Calculated properties

tantalum hemicarbide [P-3m1], rhodium diffusing by the vacancy mechanism, occupying the Ta lattice site, associated with a missing Ta atom
functional: DFT-r2SCAN
m_Rh, lowest-energy state: 0 Bohr magnetons
defect-induced volume change upon relaxation, lowest-energy state: -5.2 Å3
shortest Rh-C distance in the lowest-energy state: 2.18 angstrom